Au2Se4SiZn in I-4, No. 82 was studied in HSE06, where its theoretical band gap equals 0.84 eV.
Ca2HN in P-3m1, No. 164 was studied in PW91, where its theoretical band gap equals 1.76 eV.
Within PBEsol, La3O6Sc in Pm, No. 6 (using the La3YO6 cell parameters) is found to have a theoretical band gap of 3.56 eV.
Within LDA, double perovskite AlO6Sr2Ta is found to have a theoretical band gap of 3.49 eV.